crystal, space group, system, method, remark, smallest-magnitude principal Os-189 HFCC [MHz], principal Os-189 HFCC of intermediate magnitude [MHz], ¹⁸⁹Os HFC tensor eigenvalue with the largest absolute value [MHz]
MgO, Fm-3m, "Os on Mg's site, charge +2, spin 1, about D4h symmetry, nucleus: Os with 6 O at 1.98 to 2.05 Å, part of the defect and with the most spin", HSE, "transition-metal guests' couplings missed their lab check; much of the isotropic part may be the PAW potential's error; the PAW potential made test molecules' isotropic parts too large; the orbital term is left out, and may be large; the isotropic part lacks core polarization; in a test radical the isotropic part was over 25% off the all-electron value", -243, -374, -374